Calculated properties

Within r2SCAN, Pd5Se2 (No. 15) is found to have a magnetic moment per atom of 0.00 Bohr magnetons per atom.
Mo7Sb8Se14 (No. 143) was studied in r2SCAN, where its crystal density equals 5.53 g cm⁻³, its signed distance to the hull of all other phases (positive above) equals 38 meV/atom and its atomisation energy per atom equals 3.79 eV per atom.
Within r2SCAN, Zr2IrAl3 (No. 194) is found to have a ΔE_f of -0.84 eV per atom.
Within r2SCAN with the RPA's correction, orthorhombic platinum monosilicide (No. 62) is found to have an average vacancy-set energy with RPA correction of 0.56 eV.